First-principles data

compound  space group  system  theory  remark  formation energy [eV]
AlRh<sub>5</sub>Sc<sub>2</sub>B<sub>2</sub>  P4/mbm  neutral V<sub>Rh</sub> (4-fold site), 40-atom host supercell, chemical potentials taken from the elemental phases  HSE06  doubtful: it includes the strain energy of another functional's geometry  3.40
Al<sub>3</sub>Ga<sub>4</sub>P<sub>4</sub>As<sub>3</sub>  Imm2  neutral As<sub>Al</sub> (site 1 of 3), 28-atom host supercell, chemical potentials taken from the elemental phases  LDA  doubtful: it includes the strain energy of another functional's geometry  2.65
CaRhAsF  P4/nmm  neutral As vacancy, 32-atom cell, from the pure elements  r2SCAN+SOC  doubtful: it includes the strain energy of another functional's geometry  1.78
Hf3ZrRu4  Pmmm  neutral H interstitial, 32-atom cell, from the pure elements  PBEsol  -  0.18
In<sub>2</sub>Au<sub>4</sub>Sb  P2<sub>1</sub>/m  neutral In<sub>Sb</sub>, 28-atom host supercell, chemical potentials taken from the elemental phases  HSE06  doubtful: it includes the strain energy of another functional's geometry  -0.35
WZr<sub>2</sub>Si<sub>2</sub>  P4/mbm  neutral V<sub>W</sub>, 30-atom host supercell, chemical potentials taken from the elemental phases  r2SCAN  -  2.03
InTi<sub>4</sub>CuSe<sub>8</sub>  I-4m2  neutral Cu<sub>Se</sub> (next to 1 Cu and 3 Ti), 28-atom host supercell, chemical potentials taken from the elemental phases  PBEsol  -  3.99
GaCr<sub>4</sub>Nb  F-43m  neutral V<sub>Nb</sub>, 24-atom host supercell, chemical potentials taken from the elemental phases  PBEsol  -  4.90
LaSrPSe  R3m  neutral V<sub>P</sub>, 28-atom host supercell, chemical potentials taken from the elemental phases  HSE06  doubtful: it includes the strain energy of another functional's geometry  3.79
Pd<sub>12</sub>NbSc<sub>3</sub>  P4/mmm  neutral V<sub>Sc</sub> (site 1 of 2), 32-atom host supercell, chemical potentials taken from the elemental phases  r2SCAN  -  5.18
Rh<sub>6</sub>ScAs<sub>4</sub>  P-6m2  neutral V<sub>As</sub> (9-fold site), 33-atom host supercell, chemical potentials taken from the elemental phases  LDA  doubtful: it includes the strain energy of another functional's geometry  3.00
PtSeTe  P3m1  neutral Te vacancy (site 1 of 5), 45-atom cell, from the pure elements  HSE06+D3(BJ)  doubtful: it includes the strain energy of another functional's geometry  2.46
Cd3Zn5S2Te6  Cm  neutral O interstitial, 32-atom cell, from the pure elements  MACE-MPA-0 (machine-learned potential)  -  -0.83
AgSbO<sub>3</sub>  C2/m  neutral V<sub>O</sub> (site 2 of 2), 30-atom host supercell, chemical potentials taken from the elemental phases  r2SCAN+D4  -  3.45
Zn<sub>3</sub>HgS<sub>3</sub>Se  R3m  neutral V<sub>Se</sub> (next to 4 Zn), 48-atom host supercell, chemical potentials taken from the elemental phases  r2SCAN  -  3.89
Rh<sub>12</sub>Zr<sub>3</sub>Sc  P4/mmm  neutral V<sub>Rh</sub> (site 3 of 5), 32-atom host supercell, chemical potentials taken from the elemental phases  PET-MAD-S 1.6 (machine-learned potential)  -  2.18